compound, theory, remark, result
O/Zr(0001) (300 L O2 at 600 K), BEEF-vdW (VASP), -, adsorption energy of the last O atoms -4.60 eV; mean O adsorption energy -5.37 eV
Ru (11-22) GB with C interstitials at sites 2 and 3, "r2SCAN (VASP, on a learned potential's structure, cutoff ev: 450, mesh ang: 32, semicore: True)", -, segregation energy per defect -0.95 eV; boundary energy -0.49 J/m²
second configuration of the Σ9(114) grain boundary in copper, DFT-r2SCAN, -, boundary energy 0.77 J/m²; excess volume 0.273 Å; specific resistance 0.102 fΩ m²
a Σ5(210) grain boundary in Cu with C in hole 3, DFT-r2SCAN, -, excess volume 0.511 Å; specific resistance 0.636 fΩ m²
O/Pt(111) (100 L O2 at 300 K), kinetic Monte Carlo on the mean of r2SCAN and BEEF-vdW, a saddle wasn't confirmed, oxygen coverage 0.02 ML
SiH2 insertion into H3C-SiH3, MP2 (Psi4), -, insertion barrier 40.72 kJ/mol
O/Rh(111) (100 L O2 at 300 K), r2SCAN (VASP), -, adsorption energy of the last O atoms -1.55 eV; mean O adsorption energy -1.99 eV
oxygen chemisorbed on a one-atom-thick ruthenium overlayer on the (111) face of palladium at -2 percent strain, RPA (GPAW), -, O adsorption energy at 1/4 ML -2.78 eV
Σ19 grain boundary on the (331) plane of iridium with carbon in interstitial hole 1, "LDA (CP2K, on a learned potential's structure)", -, specific resistance 0.802 fΩ m²
wide sample 9 of the Si/amorphous Ti0.50Si0.50 junction with Si replaced by S at site 8 of the film (coordination shell of 5 Ti and 3 Si), "r2SCAN (VASP, relaxed, k points: 3)", -, segregation energy from the bulk -2.14 eV; shift of the electron barrier 0.019 eV; volume added by the dopant 8.01 Å³
O/Co(0001) (3 L O2 at 300 K), kinetic Monte Carlo on BEEF-vdW (VASP), -, oxygen coverage 0.33 ML
"In for Si in plane 2 (site 1, with 1 Ge and 3 Si as neighbours) at a contact of amorphous Ti0.33(Si,Ge)0.67 on Si0.5Ge0.5, sample 4", "r2SCAN (our DFT code, on VASP's structure, cells: 2, spin orbit: False)", -, segregation energy from the bulk -1.03 eV; shift of the electron barrier 0.219 eV
Σ = 11 (113) CSL boundary in copper (2-fold simulation cell) with O in place of the tightly packed Cu atom and S inserted in void 2, "r2SCAN (our DFT code, on a learned potential's structure, coarse mesh)", -, segregation energy per defect -0.35 eV; boundary energy -0.17 J/m²
"Si diffusion via the O–Si⁴⁺–O path at the -0.1%-strained SiO2/Si(110) interface (model A, hop around site 8, ∠Si–O–Si = 129° and 153°)", DFT-HSE06, -, formation energy relative to the atom in crystalline Si 3.76 eV; energy change in the hop 0.06 eV; migration barrier 0.69 eV
"P in a void of the film (site 2, with 1 Ti and 4 Si as neighbours) at a contact of amorphous Ti0.50Si0.50 on Si, sample 1", "r2SCAN (VASP, unrelaxed)", -, segregation energy from the bulk 1.94 eV; shift of the electron barrier 0.08 eV
"C for Si in plane 2 (site 4, with 3 Ti and 3 Si as neighbours) at a contact of amorphous Ti0.50Si0.50 on Si, sample 14", "r2SCAN (our DFT code, unrelaxed)", -, segregation energy from the bulk 0.16 eV; shift of the electron barrier -0.019 eV
"H jump via O-Si⁴⁺-O (Si(001)/SiO2 interface, model A, around site 12, ∠Si-O-Si 136°/139°, charge +1)", "r2SCAN (CP2K, relaxed)", -, energy change in the hop 0.520 eV
a (10-11) grain boundary in Ru with O in hole 3, "r2SCAN (our DFT code, on a learned potential's structure, mesh ang: 32)", -, segregation energy per defect -0.49 eV
"S for Ge in the film (site 9, with 5 Ti, 1 Ge and 2 Si as neighbours) at a contact of amorphous Ti0.50(Si,Ge)0.50 on Si0.5Ge0.5, sample 4", "HSE06 (VASP, unrelaxed, k points: 2)", -, segregation energy from the bulk -2.15 eV; shift of the electron barrier 0.001 eV
COF2 exchanging with (HO)3Si-OH, CCSD(T) at the basis limit, -, barrier 1.254 eV; reaction energy -0.794 eV
"B_Si in the film at the a-Ti0.50(Si,Ge)0.50/Si0.5Ge0.5 interface (sample 18, site 1, neighbors: 1 Ti, 3 Ge, 1 Si)", HSE06+SOC, -, segregation energy from the bulk -0.07 eV; shift of the electron barrier 0.120 eV
oxygen on Ru_ML/Pt(111) exposed to 300 L O2 at 600 K, kinetic Monte Carlo on the mean of r2SCAN and BEEF-vdW, -, oxygen coverage 0.85 ML
O2 on O-covered Re(0001) (θ_O = 1/4 ML), BEEF-vdW (Quantum ESPRESSO), -, O2 dissociation barrier 0.00 eV; O2 dissociative adsorption energy -6.77 eV
oxygen chemisorbed on a one-atom-thick aluminum overlayer on the (110) face of molybdenum at -2.8 percent strain, the mean of r2SCAN and BEEF-vdW, -, O adsorption energy at 1/4 ML -4.43 eV; O adsorption energy from 1/4 to 1/2 ML -4.11 eV; O adsorption energy from 1/2 to 1 ML -4.82 eV; change in work function at 1/4 ML 0.26 eV; upright O vibration at 1/4 ML 479 cm⁻¹; energy of swapping the top two layers under oxygen 0.72 eV/atom